{"formula": "Y23Fe8SbO48", "sg": "P1", "xc": "r2SCANh", "remark": "the magnetic order is undecided", "magnetic moment [μB per atom]": 0.38}
{"formula": "Ti6PdGe", "sg": "Pm-3", "xc": "r²SCAN", "remark": "the magnetic order is undecided", "magnetic moment [μB per atom]": 0.07}
{"formula": "η-Nb3Ni2Si (331)", "case": "ISPIN = 1", "xc": "r²SCAN", "surface energy [J/m²]": 2.69}
{"formula": "Ni4Zn2AlGe", "sg": "R-3m", "xc": "r²SCAN", "shear modulus [GPa]": 56, "Young's modulus [GPa]": 151}
{"formula": "YSc3C3", "sg": "P213", "xc": "r2SCAN+rVV10", "bulk modulus [GPa]": 100}
{"formula": "chalcopyrite ZnGeAs2", "xc": "r2SCAN+rVV10", "bulk modulus [GPa]": 73}
{"formula": "Ba3La13Bi12", "sg": "R3", "xc": "r2SCAN+rVV10", "magnetic moment [μB per atom]": 0.30}
{"formula": "Li2BaMg2GeTe2", "sg": "R-3m", "xc": "r2SCAN+rVV10", "volume [Å³ per atom]": 27.0}